Computed values

| Compound | Case | Functional | Remark | Result |
|---|---|---|---|---|
| Zr(NEtMe)4 adsorbed on 4H-SiC(0001), with one OH on each top Si atom | non-dissociative adsorption, θ = 0.56 nm⁻² | r²SCAN+rVV10 | an idealized termination | shortest nonbonded H···O distance between adsorbate H and surface O 2.41 angstrom; largest Zr-N bond length change, adsorbed minus free molecule 0.043 angstrom |
| H2(ads) on a-SiO2, Si-CH3 site density 4.1 /nm² | non-dissociative adsorption, θ = 0.69 nm⁻² | r²SCAN+rVV10 | one small patch, and a learned potential made the glass | shortest nonbonded H···O distance between adsorbate H and surface O 2.59 angstrom; maximum adsorption-induced H–H bond length change 0.003 angstrom |
| HCN adsorbate on a hydroxylated α-Al2O3(0001) surface with a bridging OH coverage of 15.3 per nm² | non-dissociative adsorption, θ = 0.73 nm⁻² | r²SCAN+rVV10 | - | shortest nonbonded H···O distance between adsorbate H and surface O 1.81 angstrom; largest C-H bond length change, adsorbed minus free molecule 0.032 angstrom; largest C-N bond length change, adsorbed minus free molecule 0.003 angstrom |
| CoCp2 adsorbed on bare rutile SnO2(110) | non-dissociative adsorption, θ = 0.78 nm⁻² | r²SCAN+rVV10 | a self-trapped state could be lower; the gap nearly closes, so it's sensitive to the cell and method | shortest nonbonded H···O distance between adsorbate H and surface O 2.13 angstrom; largest Co-C bond length change, adsorbed minus free molecule -0.106 angstrom; maximum adsorption-induced C–C bond length change 0.026 angstrom; largest C-H bond length change, adsorbed minus free molecule 0.012 angstrom |